Within TASK, a (100)-oriented surface of intermetallic Fe2PdNi2 (No. 127) (film thickness 10.1 Å) is found to have a net magnetization of 1.65 μB per atom.
Within DFT-PBEsol, AlGe2Sb (I-42d) is found to have a V/N of 26.3 Å³ per atom.